Calculated properties

We ran GGA-PBEsol on ruthenium cluster containing 6 atoms, supported on titanium(0001) (most stable flat-lying geometry) (remark: the program warned about an electronic state; the slab's magnetism may be an artefact) and found that its shortest intracluster Ru–Ru distance is 2.79 Å, its shortest adsorbate–Ti(surface) distance is 2.33 Å, its cluster net spin magnetic moment from Hirshfeld analysis is 0.0 μB and its adhesion energy from a single-point free-cluster reference at the supported geometry (positive if bound) is 35.82 eV.

We ran r2SCAN+rVV10 on ruthenium cluster containing 4 atoms, supported on silver(111) (most stable flat-lying geometry) (remark: its magnetic state differs between methods) and found that its shortest intracluster Ru–Ru distance is 2.32 Å, its shortest adsorbate–Ag(surface) distance is 2.69 Å, its cluster net charge from Bader analysis is 0.15 e, its cluster net spin magnetic moment from Hirshfeld analysis is 6.4 μB and its adhesion energy from a single-point free-cluster reference at the supported geometry (positive if bound) is 6.70 eV.

When Ru_4/TiN(111)-Ti (clean surface, Ti-terminated) (most stable flat-lying geometry) is calculated with GGA-PBEsol (remark: includes a change of the slab's own moment; the slab's magnetism may be an artefact), the shortest intracluster Ru–Ru distance is 2.95 Å, the shortest adsorbate–Ti(surface) distance is 2.31 Å, the cluster net charge from Bader analysis is -3.81 e, the cluster net spin magnetic moment from Hirshfeld analysis is 0.0 μB and the adhesion energy from a single-point free-cluster reference at the supported geometry (positive if bound) is 24.29 eV.

When a 3-atom Ru cluster on Ru(0001), with a full layer of H in fcc hollows (lowest-energy configuration found, surface reaction allowed) is calculated with r2SCAN+rVV10 (remark: it reacts with the surface, and a lower structure may well be missing), the shortest intracluster Ru–Ru distance is 2.49 Å, the shortest adsorbate–H(surface) distance is 1.76 Å, the cluster net charge from Bader analysis is 0.96 e, the cluster net spin magnetic moment from Hirshfeld analysis is 0.6 μB and the adhesion energy from a single-point free-cluster reference at the supported geometry (positive if bound) is 8.98 eV.

When ruthenium cluster containing 5 atoms, supported on tungsten(110) (most favorable stacked or standing-up configuration) is calculated with r2SCAN+rVV10, the shortest intracluster Ru–Ru distance is 2.46 Å, the shortest adsorbate–W(surface) distance is 2.46 Å, the cluster net charge from Bader analysis is -1.56 e, the cluster net spin magnetic moment from Hirshfeld analysis is 1.0 μB and the adhesion energy from a single-point free-cluster reference at the supported geometry (positive if bound) is 17.09 eV.

We ran r2SCAN+rVV10 on Ru3 cluster adsorbed on the clean (-111) surface of monoclinic ZrO2 (most stable flat-lying geometry) (remark: the flat form isn't level) and found that its shortest intracluster Ru–Ru distance is 2.25 Å, its shortest adsorbate–O(surface) distance is 2.03 Å, its cluster net charge from Bader analysis is 0.24 e, its cluster net spin magnetic moment from Hirshfeld analysis is 2.0 μB and its adhesion energy from a single-point free-cluster reference at the supported geometry (positive if bound) is 5.01 eV.

We ran r2SCAN+rVV10 on 3-atom Ru nucleus on a substrate-free MoS2 monolayer with one S vacancy for every 16 top S sites (most stable flat-lying geometry) and found that its shortest intracluster Ru–Ru distance is 2.29 Å, its shortest adsorbate–S(surface) distance is 2.32 Å, its cluster net charge from Bader analysis is 0.53 e, its cluster net spin magnetic moment from Hirshfeld analysis is 3.6 μB and its adhesion energy from a single-point free-cluster reference at the supported geometry (positive if bound) is 6.66 eV.

When a 2-atom Ru cluster on bare ZrN(100) (lowest flat-lying form) is calculated with r2SCAN+rVV10, the shortest intracluster Ru–Ru distance is 2.78 Å, the shortest adsorbate–N(surface) distance is 1.94 Å, the cluster net charge from Bader analysis is -1.38 e, the cluster net spin magnetic moment from Hirshfeld analysis is 0.4 μB and the adhesion energy from a single-point free-cluster reference at the supported geometry (positive if bound) is 8.03 eV.

When a 2-atom Ru cluster on hydroxylated α-Al2O3(0001), with 15.3 bridging OH per nm² (lowest flat-lying form) is calculated with r2SCAN+rVV10, the shortest intracluster Ru–Ru distance is 2.12 Å, the shortest adsorbate–O(surface) distance is 2.20 Å, the cluster net charge from Bader analysis is -0.01 e, the cluster net spin magnetic moment from Hirshfeld analysis is 3.9 μB and the adhesion energy from a single-point free-cluster reference at the supported geometry (positive if bound) is 1.50 eV.

When Ru_2 cluster on monolayer WS2 (most stable flat-lying geometry) is calculated with r2SCAN+rVV10, the shortest intracluster Ru–Ru distance is 2.73 Å, the shortest adsorbate–S(surface) distance is 2.14 Å, the cluster net charge from Bader analysis is 0.54 e, the cluster net spin magnetic moment from Hirshfeld analysis is 1.6 μB and the adhesion energy from a single-point free-cluster reference at the supported geometry (positive if bound) is 3.96 eV.

When a 4-atom Ru cluster on monolayer 1T-HfS2 (lowest heaped or upright form) is calculated with r2SCAN+rVV10, the shortest intracluster Ru–Ru distance is 2.37 Å, the shortest adsorbate–S(surface) distance is 2.18 Å, the cluster net charge from Bader analysis is 0.38 e, the cluster net spin magnetic moment from Hirshfeld analysis is 3.7 μB and the adhesion energy from a single-point free-cluster reference at the supported geometry (positive if bound) is 7.21 eV.

We ran GGA-PBEsol on Ru_6 on clean tetragonal W2N(001) (β-Mo2N structure) (most favorable stacked or standing-up configuration) (remark: the surface is metastable, as it has a lower form) and found that its shortest intracluster Ru–Ru distance is 2.42 Å, its shortest adsorbate–N(surface) distance is 1.97 Å, its cluster net charge from Bader analysis is -1.46 e, its cluster net spin magnetic moment from Hirshfeld analysis is 0.0 μB and its adhesion energy from a single-point free-cluster reference at the supported geometry (positive if bound) is 21.29 eV.

When a 2-atom Ru cluster adsorbed on H-passivated Ge(100)-2×1, one H bonded to every dimer atom (lowest-energy configuration found, surface reaction allowed) is calculated with r2SCAN+rVV10 (remark: may include a change of the surface itself; it reacts with the surface, and a lower structure may well be missing), the shortest intracluster Ru–Ru distance is 2.61 Å, the shortest adsorbate–H(surface) distance is 1.57 Å, the cluster net charge from Bader analysis is 0.06 e, the cluster net spin magnetic moment from Hirshfeld analysis is 0.0 μB and the adhesion energy from a single-point free-cluster reference at the supported geometry (positive if bound) is 6.89 eV.

When Ru_5/α-MoO3(010) (clean surface) (most favorable stacked or standing-up configuration) is calculated with r2SCAN+rVV10 (remark: an atom lies within the surface), the shortest intracluster Ru–Ru distance is 2.25 Å, the shortest adsorbate–O(surface) distance is 1.97 Å, the cluster net charge from Bader analysis is 2.20 e, the cluster net spin magnetic moment from Hirshfeld analysis is 3.5 μB and the adhesion energy from a single-point free-cluster reference at the supported geometry (positive if bound) is 8.07 eV.

When a 4-atom Ru cluster on bare wurtzite ZnO(10-10) (lowest heaped or upright form) is calculated with r2SCAN+rVV10, the shortest intracluster Ru–Ru distance is 2.26 Å, the shortest adsorbate–O(surface) distance is 2.12 Å, the cluster net charge from Bader analysis is 0.53 e, the cluster net spin magnetic moment from Hirshfeld analysis is 6.0 μB and the adhesion energy from a single-point free-cluster reference at the supported geometry (positive if bound) is 5.96 eV.

We ran r2SCAN+rVV10 on a 3-atom ruthenium cluster on the α-cristobalite SiO2(101) surface functionalized with 4.9 Si-CH3 groups/nm² (most stable flat-lying geometry) (remark: the flat form isn't level) and found that its shortest intracluster Ru–Ru distance is 2.18 Å, its shortest adsorbate–O(surface) distance is 2.33 Å, its cluster net charge from Bader analysis is 0.11 e, its cluster net spin magnetic moment from Hirshfeld analysis is 1.9 μB and its adhesion energy from a single-point free-cluster reference at the supported geometry (positive if bound) is 0.97 eV.

We ran r2SCAN+rVV10 on a 2-atom Ru cluster on bare GaAs(110) (lowest form found, including any reaction with the surface) (remark: an atom lies within the surface; it reacts with the surface, and a lower structure may well be missing) and found that its shortest intracluster Ru–Ru distance is 2.73 Å, its shortest adsorbate–Ga(surface) distance is 2.32 Å, its cluster net charge from Bader analysis is -0.52 e, its cluster net spin magnetic moment from Hirshfeld analysis is 0.0 μB and its adhesion energy from a single-point free-cluster reference at the supported geometry (positive if bound) is 7.67 eV.

When an adsorbed ruthenium cluster of 5 atoms on clean RuAl(110) (most favorable stacked or standing-up configuration) is calculated with GGA-PBEsol, the shortest intracluster Ru–Ru distance is 2.37 Å, the shortest adsorbate–Ru(surface) distance is 2.40 Å, the cluster net charge from Bader analysis is -1.68 e, the cluster net spin magnetic moment from Hirshfeld analysis is 0.0 μB and the adhesion energy from a single-point free-cluster reference at the supported geometry (positive if bound) is 14.14 eV.

We ran r2SCAN+rVV10 on an adsorbed ruthenium cluster of 4 atoms on clean GaN(10-10) (most stable flat-lying geometry) and found that its shortest intracluster Ru–Ru distance is 2.25 Å, its shortest adsorbate–N(surface) distance is 1.93 Å, its cluster net charge from Bader analysis is 0.38 e, its cluster net spin magnetic moment from Hirshfeld analysis is 1.6 μB and its adhesion energy from a single-point free-cluster reference at the supported geometry (positive if bound) is 7.15 eV.

We ran r2SCAN+rVV10 on an adsorbed ruthenium cluster of 4 atoms on clean MgO(100) (most favorable stacked or standing-up configuration) and found that its shortest intracluster Ru–Ru distance is 2.42 Å, its shortest adsorbate–O(surface) distance is 2.10 Å, its cluster net charge from Bader analysis is -0.40 e, its cluster net spin magnetic moment from Hirshfeld analysis is 9.3 μB and its adhesion energy from a single-point free-cluster reference at the supported geometry (positive if bound) is 3.73 eV.

We ran r2SCAN+rVV10 on a 3-atom Ru cluster on monolayer h-BN (lowest flat-lying form) and found that its shortest intracluster Ru–Ru distance is 2.46 Å, its shortest adsorbate–N(surface) distance is 2.36 Å, its cluster net charge from Bader analysis is 0.30 e, its cluster net spin magnetic moment from Hirshfeld analysis is 7.8 μB and its adhesion energy from a single-point free-cluster reference at the supported geometry (positive if bound) is 1.09 eV.

We ran r2SCAN+rVV10 on ruthenium cluster containing 4 atoms, supported on iridium(111) (most favorable stacked or standing-up configuration) and found that its shortest intracluster Ru–Ru distance is 2.37 Å, its shortest adsorbate–Ir(surface) distance is 2.53 Å, its cluster net charge from Bader analysis is 0.64 e, its cluster net spin magnetic moment from Hirshfeld analysis is 2.9 μB and its adhesion energy from a single-point free-cluster reference at the supported geometry (positive if bound) is 10.58 eV.

We ran GGA-PBEsol on a 2-atom ruthenium cluster supported on bare β-Mo2N(001) (most favorable stacked or standing-up configuration) and found that its shortest intracluster Ru–Ru distance is 2.16 Å, its shortest adsorbate–Mo(surface) distance is 2.55 Å, its cluster net charge from Bader analysis is -0.50 e, its cluster net spin magnetic moment from Hirshfeld analysis is 2.3 μB and its adhesion energy from a single-point free-cluster reference at the supported geometry (positive if bound) is 5.33 eV.

We ran r2SCAN+rVV10 on Ru_6 cluster on graphene (most favorable stacked or standing-up configuration) and found that its shortest intracluster Ru–Ru distance is 2.42 Å, its shortest adsorbate–C(surface) distance is 2.23 Å, its cluster net charge from Bader analysis is 0.77 e, its cluster net spin magnetic moment from Hirshfeld analysis is 7.0 μB and its adhesion energy from a single-point free-cluster reference at the supported geometry (positive if bound) is 2.93 eV.

When a 3-atom Ru cluster on Pt(111) (lowest heaped or upright form) is calculated with r2SCAN+rVV10 (remark: the heaped form may be barely stable, or a saddle), the shortest intracluster Ru–Ru distance is 2.25 Å, the shortest adsorbate–Pt(surface) distance is 2.44 Å, the cluster net charge from Bader analysis is 0.85 e, the cluster net spin magnetic moment from Hirshfeld analysis is 1.3 μB and the adhesion energy from a single-point free-cluster reference at the supported geometry (positive if bound) is 7.98 eV.

When Ru_3 supported on β-Si3N4 (10-10) with 4.5 NH2 per nm² and 4.5 NH per nm² (most stable flat-lying geometry) is calculated with r2SCAN+rVV10 (remark: may include a change of the surface itself), the shortest intracluster Ru–Ru distance is 2.31 Å, the shortest adsorbate–N(surface) distance is 2.13 Å, the cluster net charge from Bader analysis is -0.07 e, the cluster net spin magnetic moment from Hirshfeld analysis is 6.0 μB and the adhesion energy from a single-point free-cluster reference at the supported geometry (positive if bound) is 2.84 eV.

We ran r2SCAN+rVV10 on Ru_5 cluster on monolayer MoSe2 (most favorable stacked or standing-up configuration) and found that its shortest intracluster Ru–Ru distance is 2.27 Å, its shortest adsorbate–Se(surface) distance is 2.29 Å, its cluster net charge from Bader analysis is 0.53 e, its cluster net spin magnetic moment from Hirshfeld analysis is 5.5 μB and its adhesion energy from a single-point free-cluster reference at the supported geometry (positive if bound) is 5.32 eV.

We ran r2SCAN+rVV10 on ruthenium cluster containing 2 atoms, supported on copper(100) (most favorable stacked or standing-up configuration) and found that its shortest intracluster Ru–Ru distance is 2.18 Å, its shortest adsorbate–Cu(surface) distance is 2.42 Å, its cluster net charge from Bader analysis is -0.06 e, its cluster net spin magnetic moment from Hirshfeld analysis is 4.0 μB and its adhesion energy from a single-point free-cluster reference at the supported geometry (positive if bound) is 3.78 eV.